Formula; Space group; Functional; ΔHf [eV atom⁻¹]
barium mercury antimonide (Ba2HgSb2); Ibam, no. 72; DFT-PBE; -0.84
tungsten nickel phosphide (WNiP2); P63/mmc, no. 194; DFT-PBE; -0.49
Hf-Hg compound Hf2Hg; I4/mmm, no. 139; DFT (r2SCAN); -0.17
double perovskite Cs2KScCl6; -; r2SCAN0; -2.46
LuTaO4 (lutetium tantalate); P21, no. 4; hybrid DFT (HSE06); -3.29
NaInO2 (sodium indate); R-3m, no. 166; r2SCANh; -1.88
copper oxide (Cu3O4); P4/m, no. 83; DFT (r2SCAN); -0.63
Be2GaBS5; P1, no. 1; DFT (r2SCAN); -0.86
sodium cobalt tin oxide (NaCoSnO4); P4122, no. 91; DFT (r2SCAN); -1.65
RbGeClF2; P21/m, no. 11; r2SCAN+rVV10; -2.29
TcO3F (pertechnetyl fluoride); P21/c, no. 14; r2SCAN+rVV10; -1.61
rubidium calcium aluminum fluoride (RbCaAlF6); F-43m, no. 216; DFT (r2SCAN); -3.82
FeSiO3(OH); Pm; DFT (r2SCAN); -1.94
tungsten molybdenum oxide (W2MoO9); Cmm2, no. 35; DFT (r2SCAN); -2.21
K-Au compound K3Au2; Pnma, no. 62; DFT-PBE; -0.24
NbSeS; P63mc, no. 186; r2SCAN+rVV10; -1.12